Calculated properties

| Compound | Case | Method | Remark | Result |
|---|---|---|---|---|
| aqueous conversion of [La(NH2OH)(H2O)7]³⁺ (dodecahedral, singlet, ligand bound by 1 O on N, protonated at amine N) to [La(NH2OH)(H2O)7]³⁺ (square antiprismatic, singlet, ligand bound by 1 amine N, protonated at O on N) | ligand, in any protonation state: hydroxylamine | r2SCAN-D4/SMD//B3LYP-D4 with no outer waters | not checked against measurements | ΔG°(25 °C) 13.9 kJ/mol |
| B at the (11-22)[1-100] symmetric tilt grain boundary in hcp Ru | interstitial, 1.06 solute atoms per nm² | r2SCAN + Landauer transport | this method missed its lab check on pure metals' clean boundaries; may not be converged | ΔRA relative to the clean boundary 0.001 fΩ m²; resistance–area product (RA) 0.393 fΩ m²; R̄ 39.8 %; Landauer conductance per unit area 1.012 ×10¹⁵ S/m² |
| SiCl4 adsorbed on fluorinated wurtzite ZnO(10-10), with 11.9 F per nm² | coverage 0.75 per nm², intact | r2SCAN+rVV10 | the surface is metastable, as it has a lower form; at best metastable, as a reacted form is lower in r2SCAN+rVV10 | deformation energy of the surface 0.04 eV; deformation energy of the adsorbate 0.00 eV; interaction term of the adsorption energy, with adsorbate and surface in their deformed geometries -0.58 eV; nonlocal vdW term of the adsorption energy -0.34 eV; change in vibrational zero-point energy (ZPE) due to adsorption 0.01 eV; maximum adsorbate vibrational wavenumber (harmonic approximation) 618 cm^-1 |
| low-density amorphous InGaZnO4 (5.24 g/cm³) | O atom (neighbours Ga at 1.93 Å (which has 4 O), In at 2.10 Å (5 O), Zn at 2.23 Å (4 O), In at 2.28 Å (5 O)), defect-free, quenched sample 4, 1 eV broadening, energy scale calibrated to ZnO's measured peak | r2SCAN with a full core hole | not checked against measurements; a learned potential made the glass | O K-edge XANES peak height (absolute cross section, peak 1 of 4) 1.23 Mb; O K-edge XANES peak height (absolute cross section, 2nd of 4 peaks) 0.75 Mb; oxygen K-edge X-ray absorption cross section at peak 3 of 4 0.57 Mb; O K-edge NEXAFS peak height (absolute cross section, 4th of 4 peaks) 0.53 Mb |